According to hybrid DFT (HSE06), Cs2SbTl in Imm2 has a calculated band gap of 0.55 eV.

According to hybrid DFT (HSE06), the (10-10) surface of Hf2NbC3 in P-3m1 (5.6 Å film) has a calculated band gap of 0.00 eV.

At the HSE12 level, Ag3Co2Cu3 in C2/m shows a calculated band gap of 0.00 eV.

At the hybrid DFT (HSE06) level, a (11-20)-oriented surface of CaPPt in P63/mmc (slab thickness = 8.0 Å) shows a calculated band gap of 0.00 eV.

At the hybrid DFT (HSE06) level, a (0 0 1)-oriented surface of Al5Se8 in F-43m (slab thickness = 5.2 Å) shows a calculated band gap of 0.00 eV.

According to PBEsol+SOC, a (1 0 1)-oriented surface of O2TeU2 in I4/mmm (slab thickness = 11.1 Å) (remark: doubtful) has a calculated band gap of 0.00 eV.

According to hybrid DFT (HSE06), a (110) surface slab of Co5Ir4 (~11 Å slab cut parallel to {100} of the cubic parent structure, with Ni occupying the outermost Co sites) has a calculated band gap of 0.00 eV.

At the HISS+SOC level, Cu2C2N2SeS in Pm shows a calculated band gap of 3.74 eV.